DFT results

Task: estimate the DFT-r2SCAN result for amorphous B64P14Mg13Si9 oxide (remark: a learned potential made the glass).
Answer: static dielectric constant 4.25

Q: What does DFT-r2SCAN give for amorphous Hf82La10Al8 oxynitride with 32% N (remark: a learned potential made the glass)?
A: The static dielectric constant is 22.7.

Task: estimate the DFT-r2SCAN result for glassy Al–Hf–Sr–O–N (30.8 at.% Al, 6.8 at.% Hf, 2.4 at.% Sr, 55.8 at.% O and 4.2 at.% N) (remark: a learned potential made the glass).
Answer: static dielectric constant 10.8

Q: What does DFT-r2SCAN give for glassy Ta23Hf6.5O70.5 (remark: a learned potential made the glass)?
A: The static dielectric constant is 18.6.